First-principles data

At the DFT-r2SCAN level, the intrinsic stacking fault on (111) in Cu (Fm-3m) (under 2% tensile biaxial strain in the plane) (remark: not checked against measurements) shows a fault energy per unit area of 56.2 mJ/m². According to PBEsol on r²SCAN geometries, the laterally shifted antiphase boundary on (110) in boron monophosphide (F-43m, No. 216) (remark: not checked against measurements) has a fault energy per unit area of 1773 mJ/m². At the RPBE on r²SCAN geometries level, the extrinsic stacking fault on (0001) in Cd (P63/mmc) (remark: not checked against measurements) shows a fault energy per unit area of 34.6 mJ/m². According to DFT-r2SCAN, the coherent twin boundary with (111) as the twin plane in aluminium antimonide (F-43m, No. 216) (rotational twin, out-of-plane strain of −3%, with the work done against the resulting stress, held constant, included) (remark: not checked against measurements) has a fault energy per unit area of 19.7 mJ/m². According to DFT-r2SCAN, the laterally shifted antiphase boundary on (110) in gallium(III) arsenide (F-43m, No. 216) (after a lateral shift from the ideal structure) (remark: not checked against measurements) has a fault energy per unit area of 700 mJ/m². At the DFT-r2SCAN level, the intrinsic (111) stacking fault in a random A1-type Cu0.917Zn0.083 solid solution (no segregation) (remark: this method missed its lab check) shows a stacking fault energy (SFE) of 28.8 mJ/m². At the LDA on r²SCAN geometries level, the inversion domain boundary of Holt's type on (10-10) in InAs (P63mc) (after sliding sideways from the ideal structure) (remark: not checked against measurements) shows a fault energy per unit area of 358 mJ/m². According to RPBE on r²SCAN geometries, the intrinsic (111) stacking fault in a random A1-type Ir0.833Ru0.167 solid solution (no segregation) (remark: the same calculation in r2SCAN missed its lab check) has a stacking fault energy (SFE) of 274 mJ/m².